Simulation summary

Formula; Symmetry; System; Functional; Result
AlLa₆LuO₂; Pmma, orthorhombic; -; DFT (PBEsol); mean density of states in a window of roughly ±0.4 eV centred on EF 0.882 states/eV per atom
Zr4GaSnN2; P-6m2; neutral Sn vacancy, 32-atom cell; optB88-vdW; mean density of states in a window of roughly ±0.4 eV centred on EF 0.467 states/eV per atom
Al₅AsGa₃N₇; Cm, monoclinic; neutral N vacancy defect (site 1 of 7), cell size N_atoms = 32; v2-sregTM; mean density of states in a window of roughly ±0.4 eV centred on EF 0.101 states/eV per atom
Pd₅SSc; P4/mmm, tetragonal; neutral Sc self-interstitial, cell size N_atoms = 28; MS-B86bl; mean density of states in a window of roughly ±0.4 eV centred on EF 0.383 states/eV per atom
GaPt₁₂Sn₃; P4/mmm, tetragonal; Au atom occupying a Pt lattice site (site 2 of 5), on 1 of 24 sublattice sites; DFT (PBEsol); mean density of states in a window of roughly ±0.4 eV centred on EF 0.341 states/eV per atom
ordered Zr₃In₀.₅Al₀.₅; Pm3̄, cubic; -; HISS; mean density of states in a window of roughly ±0.4 eV centred on EF 0.892 states/eV per atom
Ag₂Au₃; I4/mmm, tetragonal; -; HSE12; mean density of states in a window of roughly ±0.4 eV centred on EF 0.202 states/eV per atom
ordered RuGe₀.₁₂₅Si₀.₈₇₅; P4/mmm, tetragonal; -; LAK; mean density of states in a window of roughly ±0.4 eV centred on EF 0.142 states/eV per atom
AgZn2MnS4; I-42m; Ga substituting for Zn, 1 in 8; DFT (r2SCAN); "mean density of states in a window of roughly ±0.4 eV centred on EF 0.270 states/eV per atom; spin polarization near the Fermi level 94.98 %; net spin magnetization integrated over the cell 17 μB; largest local spin magnetic moment μ_spin 4.064 μB"
Ba4Mg4Al3Ga; I4mm; -; WC; mean density of states in a window of roughly ±0.4 eV centred on EF 0.737 states/eV per atom
MoNb₂Si₂; P4/mbm, tetragonal; -; DFT (LDA); mean density of states in a window of roughly ±0.4 eV centred on EF 0.648 states/eV per atom
In₃Se₈TiZr₃; R3̄m, rhombohedral; -; DFT (LDA); mean density of states in a window of roughly ±0.4 eV centred on EF 0.541 states/eV per atom
Sr2MgIr4Sb3; P-4m2; -; DFT (PBEsol); mean density of states in a window of roughly ±0.4 eV centred on EF 0.515 states/eV per atom
Ag4BiSb; F-43m; -; hybrid DFT (HSE06); mean density of states in a window of roughly ±0.4 eV centred on EF 0.330 states/eV per atom
GaHfMgRh; F4̄3m, cubic; neutral Hf vacancy defect, cell size N_atoms = 32; DFT (r2SCAN); mean density of states in a window of roughly ±0.4 eV centred on EF 0.482 states/eV per atom
B2 cobalt monosilicide; -; Au atom occupying a Co lattice site, doped with 12.5% gold; mBEEF; "mean density of states in a window of roughly ±0.4 eV centred on EF 0.509 states/eV per atom; spin polarization near the Fermi level -52.28 %; net spin magnetization integrated over the cell 4.913 μB; largest local spin magnetic moment μ_spin 0.904 μB"
C₆Ga₄In₃Tl; Pm, monoclinic; -; DFT (PBEsol); mean density of states in a window of roughly ±0.4 eV centred on EF 0.088 states/eV per atom
PtCu3; C2/m; neutral Cu vacancy (site 2 of 3), 32-atom cell; DFT (PBEsol); mean density of states in a window of roughly ±0.4 eV centred on EF 0.371 states/eV per atom
ordered TaWS₃.₅Te₀.₅; P1, triclinic; Nb atom occupying a Ta lattice site (4-fold site), on 1 of 4 sublattice sites; DFT (LDA); mean density of states in a window of roughly ±0.4 eV centred on EF 0.478 states/eV per atom
Au₄Y; C2/m, monoclinic; -; hybrid DFT (HSE06); mean density of states in a window of roughly ±0.4 eV centred on EF 0.236 states/eV per atom
La₂Rh₄Sb₃Y; P4̄m2, tetragonal; -; DFT (r2SCAN); mean density of states in a window of roughly ±0.4 eV centred on EF 0.689 states/eV per atom
HfSe₃TaTe; P3m1, trigonal; neutral Se vacancy defect (site 3 of 3), cell size N_atoms = 24; BEEF-vdW; mean density of states in a window of roughly ±0.4 eV centred on EF 0.410 states/eV per atom
CMoNTi; P3, trigonal; -; r2SCAN+SOC; mean density of states in a window of roughly ±0.4 eV centred on EF 0.374 states/eV per atom
MoPd₆Ti; Pmm2, orthorhombic; neutral Ti vacancy defect, cell size N_atoms = 32; r2SCAN+SOC; mean density of states in a window of roughly ±0.4 eV centred on EF 0.679 states/eV per atom
NbTi5Si6; Immm; Al substituting for Si (site 1 of 3), 1 in 12; DFT (PBEsol); mean density of states in a window of roughly ±0.4 eV centred on EF 0.587 states/eV per atom
Ca4CdAu3Zn8; Cm; -; AM05; mean density of states in a window of roughly ±0.4 eV centred on EF 0.496 states/eV per atom
HfB₂ (hafnium diboride); P3̄m1, trigonal; S atom occupying a B lattice site, on 1 of 36 sublattice sites; r2SCAN+D3(BJ)-ATM; mean density of states in a window of roughly ±0.4 eV centred on EF 0.167 states/eV per atom
ordered ZrW₀.₅Mo₀.₅S₄; Pm, monoclinic; -; rVV10; mean density of states in a window of roughly ±0.4 eV centred on EF 0.602 states/eV per atom
C₂Ge₃; I4̄m2, tetragonal; neutral C vacancy defect (site 1 of 2), cell size N_atoms = 50; HSEsol; mean density of states in a window of roughly ±0.4 eV centred on EF 0.110 states/eV per atom
Ag₂CoSe₈Sn₃; R3̄m, rhombohedral; neutral Se vacancy defect (next to 1 Ag and 3 Sn), cell size N_atoms = 28; DFT (r2SCAN); "mean density of states in a window of roughly ±0.4 eV centred on EF 0.231 states/eV per atom; spin polarization near the Fermi level 51.63 %; net spin magnetization integrated over the cell 1.866 μB; largest local spin magnetic moment μ_spin 1.367 μB"
Zr2Ti2VC5; R-3m; Si substituting for C (next to 3 Ti and 3 Zr), 1 in 20; DFT (r2SCAN); mean density of states in a window of roughly ±0.4 eV centred on EF 0.258 states/eV per atom
ordered PdTe₀.₅Se₁.₅; Pc, monoclinic; neutral Se on the Pd site (next to 4 Se and 2 Te), cell size N_atoms = 24; N12-SX; mean density of states in a window of roughly ±0.4 eV centred on EF 0.417 states/eV per atom